r2SCAN+rVV10 predicts that β-glycine (C2H5O2N) has a mean electron mass of 3.80 m_e.
r²SCAN predicts that AuBe5-type Ni5U has a sizes of spin moments (with spin-orbit coupling, U) of 0.46 μB, a sizes of spin moments (with spin-orbit coupling, Ni) of 0.17 μB and a net spin moment (with spin-orbit coupling) of 0.15 μB per formula unit.
r²SCAN predicts that TaFe2Rh (P4/mmm) has an absorption of a small sphere in water (400 to 700 nm) of 7.4 μm²/μm³ and an absorption of a small sphere in water (700 to 1350 nm) of 3.8 μm²/μm³.
r²SCAN predicts that monoclinic RhMg13 (C2/m, No. 12) has a states at the Fermi level per eV per atom of its element (Rh 4d) of 0.29.
r²SCAN gives tetragonal ordered VFe2Ge0.5Si0.5 (P4/mmm, No. 123) a field gradient Vzz (Si) of -0.07 ×10²¹ V/m² and a field gradient's asymmetry (Si) of 0.06.
r²SCAN gives tetragonal InZrAg2 (P4mm, No. 99) a wavelength (dip in reflectance) of 550 nm and a reflectance (dip in reflectance) of 43 %.
r2SCAN shifted to the HSE06 gap gives monoclinic KGeVS3 (P21/m, No. 11) a refractive index at 589 nm (at 27° from c) of 2.50, a refractive index at 589 nm (at 50° from a) of 3.35 and a refractive index at 589 nm (along b) of 3.30.
r²SCAN predicts that monoclinic V3Ta2P2 (C2/m, No. 12) has a colour CIELAB (L*) of 78, a colour CIELAB (a*) of 3, a colour CIELAB (b*) of 3 and a colour CIELAB (C*) of 4.
r2SCAN+rVV10 predicts that trigonal Ta2CTe2 (P-3m1, No. 164) has a mean Bader basin volume (Ta) of 12.9 Å³, a mean Bader basin volume (C) of 12.5 Å³ and a mean Bader basin volume (Te) of 30.2 Å³.
r²SCAN predicts that rhombohedral InAg4P10 (R3m, No. 160) has a colour CIELAB (L*) of 65, a colour CIELAB (a*) of -1, a colour CIELAB (b*) of -2 and a colour CIELAB (C*) of 2.
r2SCAN+rVV10 gives tetragonal CaRbAs (P4/nmm, No. 129) a shear modulus of 12.1 GPa, a Young's modulus of 31.1 GPa, a Poisson ratio of 0.29, a density of 3.23 g/cm³, a hydrostatic bulk modulus of 24.4 GPa and a universal anisotropy index of 1.5.
r2SCAN+U+rVV10 predicts that rhombohedral In3MnTl3Cl8 (R-3m, No. 166) has a mean electron mass of 0.32 m_e.